Simulation summary

DFT (PBEsol) predicts that AlTaN2O (C2/m) (+2.4% biaxial strain in the (001) plane) has a maximum first-shell bond length around oxygen of 1.997 Å and a strain along the (001) plane normal of -1.062 %.
DFT (PBE) gives θ-aluminum oxide (-1% isotropic strain within the (001) plane) a maximum first-shell bond length around oxygen of 2.006 Å and a strain along the (001) plane normal of 0.525 %.
DFT (PBEsol) gives orthorhombic barium indate (Ba₂In₂O₅) (Ima2, #46) a maximum first-shell bond length around oxygen of 2.146 Å.
DFT (PBE) gives orthorhombic Ba₃ZrTi₂O₉ (Cmmm, #65) (ε_[100] = -0.8%, uniaxial) a maximum first-shell bond length around oxygen of 2.120 Å and a mean transverse strain ε_trans of 0.187 %.
DFT (PBEsol) gives HfZr2O6 (C2) (+2.4% uniaxial strain along [100]) a maximum first-shell bond length around oxygen of 1.961 Å and a mean transverse strain ε_trans of -0.903 %.
DFT (PBE) predicts that monoclinic Na₂LiCo₃O₆ (C2/m, #12) (-3% isotropic strain within the (001) plane) has a maximum first-shell bond length around oxygen of 1.979 Å and a strain along the (001) plane normal of 2.687 %.
DFT (PBEsol) predicts that monoclinic cadmium orthotellurate (Cd₃TeO₆) (P2₁/c, #14) (+1.5% isotropic strain within the (010) plane) has a maximum first-shell bond length around oxygen of 1.972 Å and a strain along the (010) plane normal of -1.348 %.
DFT (PBE) predicts that monoclinic titanium monoxide (C2/m, #12) (-1% isotropic strain within the (001) plane) has a maximum first-shell bond length around oxygen of 2.151 Å and a strain along the (001) plane normal of 0.761 %.
DFT (PBEsol) predicts that monoclinic InGaO₃ (Cm, #8) (ε_[010] = +1.5%, uniaxial) has a maximum first-shell bond length around oxygen of 2.203 Å and a mean transverse strain ε_trans of -0.443 %.
DFT (PBEsol) predicts that triclinic SnGeSi₂O₈ (P1, #1) (-1.2% isotropic strain within the (001) plane) has a maximum first-shell bond length around oxygen of 1.967 Å and a strain along the (001) plane normal of 0.293 %.
DFT (PBEsol) gives monoclinic MgZn₂O₃ (C2/m, #12) (-0.75% isotropic strain within the (001) plane) a maximum first-shell bond length around oxygen of 2.133 Å and a strain along the (001) plane normal of 0.530 %.
rev-vdW-DF2 predicts that monoclinic WMoO₆ (P2₁/m, #11) (+1.5% isotropic strain within the (001) plane) has a maximum first-shell bond length around oxygen of 2.099 Å and a strain along the (001) plane normal of -2.197 %.
DFT (r2SCAN) gives TiRu3O8 (C2/m) (-2% uniaxial strain along [001]) a maximum first-shell bond length around oxygen of 2.009 Å and a mean transverse strain ε_trans of 0.816 %.
DFT (PBEsol) predicts that Au2O3 (Fdd2) (at 4 GPa) has a maximum first-shell bond length around oxygen of 2.048 Å and a volume change of -3.943 %.
DFT (PBEsol) predicts that BaTiO3 (Amm2) (-1% biaxial strain in the (100) plane) has a maximum first-shell bond length around oxygen of 1.998 Å and a strain along the (100) plane normal of 0.669 %.
DFT (r2SCAN) gives orthorhombic zirconium dioxide (ZrO₂) (Pca2₁, #29) (+1% isotropic strain within the (001) plane) a maximum first-shell bond length around oxygen of 2.302 Å and a strain along the (001) plane normal of -0.560 %.
DFT (PBEsol) predicts that HfNb2VO8 (Cmmm) (+0.8% uniaxial strain along [001]) has a maximum first-shell bond length around oxygen of 2.072 Å and a mean transverse strain ε_trans of -0.263 %.
DFT (PBEsol) gives monoclinic Mg₄SnZnO₆ (P2/m, #10) (under an applied pressure of 2 GPa) a maximum first-shell bond length around oxygen of 2.390 Å and a volume change of -1.366 %.
DFT (PBEsol) gives GeSi2O6 (C2) (+2% biaxial strain in the (001) plane) (remark: doubtful) a maximum first-shell bond length around oxygen of 1.760 Å.
DFT (PBE) gives In2O3 (Pbca) a maximum first-shell bond length around oxygen of 2.307 Å.
DFT (r2SCAN) predicts that monoclinic TaVMoO₈ (Cm, #8) (under an applied pressure of 5 GPa) has a maximum first-shell bond length around oxygen of 2.100 Å and a volume change of -3.029 %.
DFT (PBE) gives monoclinic silica (SiO₂) (C2, #5) (-1% isotropic strain within the (001) plane) a maximum first-shell bond length around oxygen of 1.650 Å and a strain along the (001) plane normal of 0.745 %.
DFT (PBEsol) gives Sr2LaNbO6 (Pmm2) (+3% biaxial strain in the (001) plane) a maximum first-shell bond length around oxygen of 2.380 Å and a strain along the (001) plane normal of -4.438 %.
DFT (PBE) predicts that orthorhombic Mg₂ZnO₃ (Immm, #71) (-2% isotropic strain within the (010) plane) has a maximum first-shell bond length around oxygen of 2.177 Å and a strain along the (010) plane normal of 1.830 %.